Computed values

| compound | symmetry | case | functional | remark | formation energy [eV/atom] | lab value |
|---|---|---|---|---|---|---|
| BiSbSeTe2 | C2/m | - | PBEsol | doubtful: it includes the strain energy of another functional's geometry | -0.24 | - |
| InAl2P3 | P3m1 | - | PET-OMat-S+D3(BJ) (machine-learned potential) | - | -0.42 | - |
| TiSi (titanium monosilicide) | Cmmm | - | PBEsol | - | -0.62 | TiSi (Pnma): formation enthalpy = -159 kJ/mol, or -0.824 eV/atom |
| WMo2S3Se3 | Cm | - | PET-OMat-S (machine-learned potential) | doubtful: it includes the strain energy of another functional's geometry | -0.73 | - |
| TlGaPAs | R3m | - | LDA | - | -0.06 | - |
| SrCa3Hg2Sn2 | P-4m2 | - | PBE | - | -0.66 | - |
| PbFCl-type bismuth(III) oxybromide | - | sheet, 1-layer | optB86b-vdW | doubtful: it includes the strain energy of another functional's geometry | -1.35 | - |
| Li2La2Si2Ge | Cmc21 | - | PBEsol | - | -0.67 | - |
| WAlN2 | P3m1 | - | PBEsol | - | -0.73 | - |
| CeLaTe6 | Amm2 | sheet, 1 layer | PBE+D3(BJ) | - | -0.97 | - |
| LaAlGe (lanthanum aluminum germanide) | I41md | - | PBE | - | -0.72 | - |
| Ga2AlNAs2 | I-4m2 | - | MS2 | doubtful: it includes the strain energy of another functional's geometry | -0.21 | - |
| In9Al2GaAs12 | Cm | - | LDA | doubtful: it includes the strain energy of another functional's geometry | -0.21 | - |
| BiSc2SbSe2Te4 | Pm | - | SevenNet-0 (machine-learned potential) | - | -0.76 | - |
| GeHfSn2O8 | P-4m2 | - | revTPSS | doubtful: it includes the strain energy of another functional's geometry | -1.80 | - |
| Ti2NbVGe8 | C222 | - | SevenNet-l3i5 (machine-learned potential) | - | -0.34 | - |